First-principles data

amorphous InGaZnO4 (cooled at 270 K/ps), H atom (neighbours Ga at 1.51 Å (which has 3 O); nearest O at 2.24 and 2.64 Å) at an O vacancy holding one H (charge -1; as H on metal; the missing O was bonded to 2 In and 1 Ga; nearest metals Zn at 1.7 Å, In at 2.0 Å, In at 2.5 Å, Zn at 3.0 Å and Ga at 3.5 Å); HSE06 on r2SCAN geometries (remark: such values missed their lab check, which had only other elements; a learned potential made the glass; it may ionize in a larger cell; metals trap two of the electrons, and in HSE06 such forms are almost never as stable as charge +1); quadrupole coupling C_Q of ²H: 0.096 MHz; field-gradient asymmetry η: 0.05